DFT results

- H-covered AlN(000-1), reaction AlCH3(g) + H* → AlH(CH3)* (insertion in a surface bond) at a surface N atom, H on three top atoms in four, 1.00 nm² cell: r²SCAN+rVV10 μ_z(TS) − μ_z(initial surface) per cell with z pointing out of the surface -0.38 e Å, Δμ_z (outward), adsorbed-product state minus pre-step surface -0.48 e Å
- freestanding (011)-oriented Hf0.5Zr0.5O2 thin film 8 cation layers thick, cut from the ferroelectric orthorhombic Pca2_1 phase, polarization along the c axis, alternating Hf/Zr layers, per 37 Å² surface cell: 4 adsorbed H2O per side, 1 H⁺ moved from the positive to the negative side: PBEsol on r²SCAN+rVV10 geometries (remark: not checked against measurements; some molecules are loosely bound and turn easily; sensitive to the arrangement of H) E_vac at the face with positive polarisation charge referenced to E_vac at the face with negative polarisation charge 0.13 eV
- Ge/Ce co-substituted Hf0.5Zr0.5O2 (monoclinic, P21/c) with cation fractions of 3.12% and 3.12%, respectively, 0 GPa, Hf15Zr15GeCeO64 quasirandom supercell, single configuration: DFT (r2SCAN) mean static k value at fixed strain 19.5, smallest principal value of ε_r^S (static) 16.4, intermediate principal static dielectric constant (strain-clamped) 19.9, highest principal static relative permittivity at constant strain 22.1
- a bilayer of GaSe-type In2SSe (S-In-In-Se from the bottom) in AbbA BccB stacking, sites lettered from the bottom, anions in capitals: rev-vdW-DF2 in Quantum ESPRESSO on VASP's geometries (remark: not checked against measurements; a Janus layer's step is sensitive to this code's pseudopotentials) Δφ (electrostatic potential in vacuum, above minus below) 267.0 mV
- magnesium diffusion in the Mo lattice: DFT-PBEsol (remark: the same calculation in r2SCAN missed its lab check) diffusion activation energy Q, including any defect formation 4.15 eV
- slab of hexagonal wurtzite Al0.86B0.14N(0001) in contact on both sides with the N-terminated surface of short-circuited WN(0001) electrodes, 8 cation layers thick, ordered alloy with zigzag minority-cation chains, NiAs-type WN strained to match the film, abrupt interfaces, single domain: PBEsol with a finer k-mesh on r²SCAN+rVV10 geometries (remark: the same calculation in HSE06 missed its lab check; the electrode is strained by up to 5.5%; an electrode reconstructed) conduction-band offset from the electrode Fermi level (P away from the interface) 3.65 eV, n-type Schottky barrier with polarisation pointing towards the interface 4.10 eV, hole barrier Φ_h at the interface with negative bound polarization charge 0.81 eV, hole barrier Φ_h at the interface with positive bound polarization charge 0.37 eV
- hydroxylated monoclinic HfO2(-111) with 2.3×10¹⁴ cm⁻² terminal and 2.3×10¹⁴ cm⁻² bridging OH groups, reaction O-Hf(NMe2)3* + O3 → O-Hf(NMe2)2(NMeCH2-OOOH)* (oxidant's insertion; following O-H* + Hf(NMe2)4 → O-Hf(NMe2)3* + HNMe2; the grafted Hf is bonded to two O of the surface), 1.31 nm² supercell: r²SCAN+rVV10 (remark: not checked against measurements) reaction energy at the most stable site found, from separated reactants to product -2.90 eV
- amorphous InGaZnO4 surface carrying 6.9 × 10¹⁴ OH/cm², band of the Ga-O stretch of O bonded to Ga and W (mixed with the W-O stretch of O bonded to Ga and W; one mode per cell) at the reacting site after the step O-WF5* + H2O → O-WF4(OH)* + HF (earlier: WF6 binds at O-H and loses F as HF), 1.2 nm² surface cell: r²SCAN+rVV10 (remark: not checked against measurements; one small patch, and a learned potential made the glass; the product may have lower forms; less sure, as it couples to atoms that were held) IR intensity per cell from the dynamic dipole normal to the surface 14 km/mol
- N-vacancy–2H complex near the interface of an Al2O3 overlayer on Al0.25Ga0.75N(0001), 1.5 Å inside Al0.25Ga0.75N from interface 1, Al2O3/Al0.25Ga0.75N on the (0001) Ga face: DFT (r2SCAN) (remark: one site in one model; the passivant doesn't stay bonded at the defect; the defect moves or rebonds away from this site; an unsure charge correction; its depth differs with its charge; the same calculation in HSE06 missed its lab check) defect transition level (+5/+3) above E_V of Al0.25Ga0.75N 1.04 eV
- cleavage of the Si–N bond of the silicon nitride cluster model Si(OH)3-NHSi(NH2)3 by HF in aqueous solution, associative pathway, 3 additional explicit waters, etchant concentration 1 mol/L: ωB97M-V/SMD//B3LYP-D4 (remark: this method missed its lab check) electronic energy of the pre-reaction complex with respect to the separated reactants -83.0 kJ mol⁻¹, electronic energy of the first transition state (Si-F bond formation) relative to the separated reactants -32.2 kJ mol⁻¹, electronic energy of INT (adduct) relative to infinitely separated reactants -87.9 kJ mol⁻¹, electronic energy of TS2 (Si-N bond cleavage) relative to the separated reactants -77.9 kJ mol⁻¹, electronic energy of the exit-channel complex relative to the separated-reactant asymptote -89.1 kJ mol⁻¹
- a single F adatom on Zr(0001): transition-state theory on r²SCAN+rVV10 with PBEsol's prefactor (remark: this method missed its lab check on barriers; the slab's magnetism may be an artefact) hopping rate per path in the easiest direction at 25 °C 120000 s⁻¹, hopping rate per path in the easiest direction at 100 °C 4.1e+06 s⁻¹, hopping rate per path in the easiest direction at 250 °C 2.2e+08 s⁻¹, hopping rate per path in the easiest direction at 400 °C 2.1e+09 s⁻¹
- diffusion of the B interstitial or interstitialcy along the Σ3 (112)[1-10] symmetric tilt grain boundary in diamond-cubic Si, net charge 0 e: DD-PBE0 (remark: not checked against measurements) migration energy along [1-10] 1.12 eV, migration energy along [11-1] 1.42 eV
- F-43m InAs with [Cl_As] = 1.1×10²¹ cm⁻³ (6.25% of As sites), periodic array of neutral dopants, at the undoped r2SCAN+rVV10 lattice, site symmetry mm2, no spin-orbit coupling: TASK on r²SCAN geometries (remark: not checked against measurements; the host is distorted throughout the cell) doping-induced shift of the lowest VBM-derived level -0.215 eV, spectral weight carried by the lowest component of the split valence band maximum 51 %, energy shift upon doping of the second-lowest component of the split valence band maximum 0.058 eV, spectral weight of the second-lowest sublevel of the split valence band edge 28 %
- α-cristobalite SiO2(101) with 4.9 single silanols per nm², reaction O-AlCl2* + H2O2 → O-AlCl(OOH)* + HCl (co-reactant's ligand exchange; following O-H* + AlCl3 → O-AlCl2* + HCl; the grafted Al is bonded to one O and one OH of the surface), 1.63 nm² cell: rev-vdW-DF2//r²SCAN+rVV10 (remark: not checked against measurements) ΔE_ads of the pre-reaction complex (negative when bound) -0.93 eV, ΔE_rxn (separated reactants → separated products) 0.22 eV, ΔE (separated reactants → adsorbed products, before desorption) -0.23 eV, desorption energy E_des of the gaseous product 0.45 eV
- CuCl (bulk) (space group F-43m), etch reaction CuCl(s) + Hacac(g) → Cu(acac)(g) + HCl(g): rev-vdW-DF2//r²SCAN+rVV10 (remark: only r2SCAN+rVV10 has a lab check's verdict) overall reaction energy, normalized per atom removed 2.37 eV
- zircon-type hafnium silicate, Sn-for-Hf substitution, charge -1, spin 1/2, about D2d symmetry, nucleus: O with 1 Si at 1.61 Å, 1 Hf at 2.08 Å and 1 Sn at 2.39 Å, 2.39 Å from the atom with the most spin, mean of 4 alike: PBEsol on HSE06 geometries (remark: this charge is never the stable one) ¹⁷O Fermi contact term -22.4 MHz, ¹⁷O anisotropic hfi parameter (A∥ − a)/2 -6.30 MHz, electric quadrupole interaction constant eQV_zz/h of O-17 -2.88 MHz, atomic spin population (Voronoi partitioning) 0.045 electrons